First-principles data

| Crystal | Space group | Case | Theory | Remark | Result |
|---|---|---|---|---|---|
| cubic GaAs | F$\bar{4}$3m | Sn substituting for Ga at the (110) antiphase boundary, laterally shifted from the ideal geometry, q = +1, referenced to the corresponding bulk site | HSE06 on r2SCAN geometries (VASP) | not checked against measurements | segregation energy at a site with 1 gallium and 3 arsenic neighbours, 0.9 Å from the fault centre -0.274 eV; segregation energy at a site with 4 arsenic neighbours, 3.0 Å from the fault centre -0.001 eV |
| clean Ru(0001) | - | reaction [C6H17N2Si]* + Hf(NMe2)4 → NMe2* + [C6H17N2Si]Hf(NMe2)3* (Hf(NMe2)4 = tetrakis(dimethylamido)hafnium) at a full inhibitor layer of bis(dimethylamino)dimethylsilane (bound by SiMe2(NMe2)2 → SiC6H17N2* + ½ H2; 1.9 per nm²), lateral cell area: 1.57 nm² | rev-vdW-DF2//r2SCAN+rVV10 | not checked against measurements; from a constrained structure, not a true saddle | ΔE‡ relative to the separated reactants 2.07 eV; energy barrier with respect to the adsorbed state 2.65 eV |
| clean Mo(110) | - | reaction Mo(CO)6 → Mo(CO)5* + CO* at a full inhibitor layer of HCOOH (bound by HCOOH → CHO2* + ½ H2; 7.2 per nm²), 1.54 nm² supercell, gas pressure 10 Pa | transition-state theory on r2SCAN+rVV10 | not checked against measurements; the inhibitors move aside, over an unknown barrier; with estimated vibrations | log10 of the net turnover frequency in s⁻¹ at 150 °C, neglecting competing reactions -34.8; log10 of the net turnover frequency in s⁻¹ at 250 °C, neglecting competing reactions -28.8; log10 of the net turnover frequency in s⁻¹ at 350 °C, neglecting competing reactions -24.8 |
| polar Pca2₁ phase of ZrO$_{2}$ with 6.25 cat.% Ga and compensating vacancies on 1.56% of O sites | - | zero stress, single Zr$_{30}$Ga$_{2}$O$_{63}$ SQS cell, homogeneous polarization switching with polar and spacer layers interchanged | HSE06 on r2SCAN+rVV10 geometries | not checked against measurements | polarisation switching barrier 27.4 meV per formula unit |
| elementary step AlClF$_{2}$* → AlF$_{2}$* + Cl* on the Al-terminated (110) surface of γ-TiAl | - | - | harmonic transition-state theory on r2SCAN+rVV10//rev-vdW-DF2 | the same calculation in rev-vdW-DF2 missed its lab check on barriers; the slab's lower magnetic state isn't used | decadic logarithm of the forward rate coefficient in s⁻¹ at 200 °C 6.8; decadic logarithm of the forward rate coefficient in s⁻¹ at 300 °C 7.9; decadic logarithm of the forward rate coefficient in s⁻¹ at 400 °C 8.6; log10(k$_{rev}$/s⁻¹) at 300 °C, per site at unit coverages 11.9; base-10 logarithm of the reactive sticking coefficient at 300 °C 0.0 |
| gaseous NbS2⁻ | - | triplet, anion of: niobium disulfide | ωB97M-V//ωB97X-D3(BJ) | the singlet is spin-contaminated, so the true gap is probably about twice this | E(singlet) − E(triplet) 0.12 eV |
| gas-phase reaction [InCl2I]2 → 2 InCl2I | - | - | r2SCAN-D4//PBE0-D3(BJ) | - | enthalpy change of dissociation at 298 K 122.4 kJ/mol |
| NiSi | Pnma | free-standing 0.77 nm thick (100) film, 12 atomic layers, both faces Si-terminated and cut 0.87 Å above the next Ni layer, with 5.4 Cl atoms/nm² adsorbed in an ordered layer on the top face, 300 K, current along [001] | PBEsol on rescaled r2SCAN geometries | not checked against measurements | ballistic conductance normalised to width 3.33 G₀/nm; area-specific ballistic conductance G$_{bal}$/A 0.337 ×10¹⁵ S/m²; (G$_{bal}$/A)/(G$_{bal}$/A)_bulk 0.658; conductivity ratio σ/σ$_{bulk}$ assuming equal, constant relaxation times 0.354; ballistic conductance relative to the clean film along the same crystal direction 0.805 |
| amorphous Ta$_{2}$O$_{5}$ with 4.7×10¹⁴ OH/cm² | - | MoOF4 adsorbed, 1.27 nm² supercell, gas pressure 10 Pa | transition-state theory on HSE06-D3(BJ)//r2SCAN+rVV10 | not checked against measurements; includes a surface proton's move; one patch of a glass that a learned potential made; the slab has a lower form | log10 of the equilibrium fractional coverage of the molecular (non-dissociated) precursor state at 250 °C, ignoring its reactions 0.0 |
| a-InGaZnO$_{4}$ | - | O atom (bonded to 1 In, 1 Ga and 1 Zn; 3.01 Å from the defect) at an O vacancy holding one H (charge -1; as H on metal; the missing O was bonded to 2 In and 1 Ga; nearest metals In at 1.9 Å, In at 2.5 Å, Ga at 3.1 Å, Ga at 3.7 Å and Ga at 3.8 Å) | HSE06 on r2SCAN geometries | such values missed their lab check; a learned potential made the glass; it may ionize in a larger cell; metals trap two of the electrons, and in HSE06 such forms are almost never as stable as charge +1 | ¹⁷O quadrupole coupling constant (C_Q) 5.34 MHz |
| wurtzite AlN with Sc on 27.1% of the cation sites | - | stress-free, one quasi-random Al35Sc13N48 cell | r2SCAN+rVV10 | - | average volume per cation 22.60 Å^3; c/a ratio 1.551; internal parameter u averaged over the cell 0.3911 |
| transition state of the gas-phase reaction Hf(CH3O)3Cp + HOSiH2OSiH2OH → Hf(OSiH2OSiH2OH)(CH3O)2Cp + CH3OH | - | singlet path; second reactant: a molecular model of a pair of neighbouring silanols; surface modeled: silica | ωB97X-D3(BJ) | - | imaginary frequency magnitude 634 1/cm; Hirshfeld charge of the first reactant fragment 0.17 e |
| 2-atom Co cluster on clean Si(100), p(2×2) asymmetric-dimer reconstruction | - | energetically preferred 3D or upright adsorption geometry | r2SCAN+rVV10 | an atom lies within the surface | minimum intra-cluster Co-Co bond length 2.72 angstrom; shortest interatomic distance to Si in the surface 2.19 angstrom; sum of the Hirshfeld spin moments of the cluster atoms 3.3 μ_B; energy to detach the cluster from the support with its shape held frozen (positive if bound) 5.90 eV |
| Al(acac)(CH3)2 adsorbed on Al-terminated θ-CuAl2(001) | - | acac: acetylacetonate | r2SCAN+rVV10//rev-vdW-DF2 | the same calculation in rev-vdW-DF2 missed its lab check on binding energies | adsorption free energy in the harmonic approximation at 200 °C and 10 Pa -0.40 eV; adsorption free energy in the harmonic approximation at 300 °C and 10 Pa -0.06 eV; adsorption free energy in the harmonic approximation at 400 °C and 10 Pa 0.27 eV |
| initially clean β-Si$_{3}$N$_{4}$(10$\bar{1}$0) with 0.8 N/nm² replaced by F (3 F per N) | - | lateral cell area of 1.32 nm² | r2SCAN+rVV10 | a rebuilt layer, which a real surface needn't reach | initial mean Bader charge of surface Si later bonded to 1 added F 3.12 e; mean Bader charge of surface Si bonded to 1 added F, after modification 3.26 e; ⟨d(Si–N)⟩ of the intact back bonds before modification for surface Si bonded to 1 of the added F atoms 1.644 angstrom; average length of the unbroken Si–N back bonds after surface modification, for surface Si atoms with 1 added F attached 1.729 angstrom |
| N$_{2}$O on fluorinated rutile TiO$_{2}$(110) (5.2 terminal F and 5.2 bridging F per nm²) | - | molecular adsorption, coverage 0.87 nm⁻² | r2SCAN+rVV10 | the surface is metastable, as it has a lower form | deformation energy of the surface 0.00 eV; deformation energy of the adsorbate 0.00 eV; interaction term of the adsorption energy, with adsorbate and surface in their deformed geometries -0.23 eV; non-local dispersion part of the adsorption energy -0.12 eV; ΔZPVE upon adsorption 0.02 eV; top harmonic vibrational wavenumber of the adsorbate 2349 1/cm |